Calculated properties

| formula | system | theory | remark | result |
|---|---|---|---|---|
| dissociative electron attachment to gas-phase SO2(OH) yielding O⁻ and SO(OH) | - | B2GP-PLYP-D3(BJ)//ωB97X-D3(BJ) | not checked against measurements | Eth (thermochemical, 0 K) 2.31 eV |
| Σ3 (111)[1-10] symmetric tilt grain boundary in CsCl-type NiAl | bicrystal model of 32 sites under tension normal to the boundary plane, in-plane strain held at zero, 0 K, min. width 4.0 Å, boundary-to-boundary distance 14 Å, 450 eV basis cutoff | r2SCAN | not checked against measurements; usually a few % past an instability | ideal tensile strength σ_max (peak normal stress) 25.2 GPa |
| the reaction NH3* + Cl* → NH2* + HCl* on Ir(111) | - | harmonic transition-state theory on optB88-vdW//rev-vdW-DF2 | the same calculation in rev-vdW-DF2 missed its lab check on barriers | log10 k_fwd (s⁻¹ per site, unit coverages) at 200 °C -5.6; log10 k_fwd (s⁻¹ per site, unit coverages) at 300 °C -2.5; log10 k_fwd (s⁻¹ per site, unit coverages) at 400 °C -0.2; lg(k_rev/s⁻¹) at 300 °C, site-normalised, unit coverages 8.5 |
| methylated amorphous SiO2 as a model for SiOCH, with 2.8 Si–CH3 nm⁻² and 1.4 OH nm⁻² | reaction O-[C4H12NSi]* + Ru(dmpd)2 → O-Ru(dmpd)* + [C4H12NSi]dmpd (Ru(dmpd)2 = bis(2,4-dimethylpentadienyl)ruthenium) at a full inhibitor layer of bis(dimethylamino)dimethylsilane (bound by SiMe2(NMe2)2 + H* → SiC4H12N* + C2H7N; 0.7 per nm²), A = 1.45 nm², P = 10 Pa | transition-state theory on rev-vdW-DF2//r2SCAN+rVV10 | not checked against measurements; from a constrained structure, not a true saddle; one patch of a glass that a learned potential made; the slab may have a lower form; with estimated vibrations | log10 of the first-order rate constant for reaction of the adsorbed species, in s⁻¹, at 250 °C -31.3 |
| amorphous Ta30Al45C25 | melt-quenched | PBEsol | some light atoms bonded to each other; a learned potential made the glass | mass density 8.14 g/cc |
| polar orthorhombic (Pca21) ZrO2 with uncompensated vacancies on 3.12% of the O sites | (001) film at 0% biaxial strain, Zr32O62 cell, single domain, axis 1 the long one and 3 along the polarization as counted from fluorite | PBEsol | not checked against measurements | C44 81 GPa; C55 86 GPa; C66 122 GPa |
| the reaction TaI5* + AlH2* → TaI4* + AlH2I* on Al-terminated Al3Ta(110) | - | RPBE//rev-vdW-DF2 | this method puts whole depositions too far uphill | reaction energy E_rxn, non-interacting separate adsorbates -1.76 eV |
| gas-phase reaction NiCp2 + H2O → NiCp(OH) + CpH | - | transition-state theory on CCSD(T)//PBE0-D3(BJ) | not checked against measurements; the program warned about an electronic state; the barrier from the reactants' complex may be much higher | lg(k′/s⁻¹) at 200 °C and 100 Pa coreactant partial pressure, pseudo-first-order -12.4; lg(k′/s⁻¹) at 300 °C and 100 Pa coreactant partial pressure, pseudo-first-order -9.7; lg(k′/s⁻¹) at 400 °C and 100 Pa coreactant partial pressure, pseudo-first-order -7.7 |
| single Ga atom on suspended single-layer 1T-ZrS2 with one V_S in the top face | binding site reached from above, in-plane periodic sheet, 47 atoms per cell excluding the adatom | HSE06+rVV10 on r2SCAN+rVV10 geometries | the spin state depends on the k-mesh | HOMO level, with the atom-side vacuum level as zero -5.22 eV; ε_LUMO relative to E_vac on the atom's side -4.96 eV |
| tetragonal (P42/nmc) ZrO2:Gd with Gd at a cation-site fraction of 12.5% and compensating V_O at an O-site fraction of 3.12% | on a (111) polar-phase template at 0% epitaxial strain, in its own energetically favored orientation, one Zr28Gd4O62 quasirandom configuration | r2SCAN+rVV10 | this method missed its lab check; the tetragonal cell is distorted, and is tetragonal only on average | tr(ε^S)/3 (static, relative) 32.7; out-of-plane static dielectric constant (constant strain, fourfold axis ~55° from the surface normal) 29.6; minimum principal value of the static relative permittivity tensor at fixed strain 28.8; second-largest principal static permittivity at constant strain 32.2; greatest principal value of the static relative permittivity tensor at zero strain change 37.1 |
| gas-phase ligand exchange Pt(acac)2 + AlCl3 → Pt(acac)Cl + Al(acac)Cl2 | acac: acetylacetonate | r2SCAN-D4//ωB97X-D3(BJ) | not checked against measurements | reaction enthalpy ΔHr (298 K) -6.5 kJ/mol |
| post-reaction complex for the gas-phase ligand metathesis TaF5 + Zn(C2H5)2 → Ta(C2H5)F4 + Zn(C2H5)F | singlet state | ωB97X-D3(BJ) | - | Zn–F distance (bond formed in the reaction) 2.05 angstrom; MBO of the Zn–F bond that forms in the reaction 0.28 |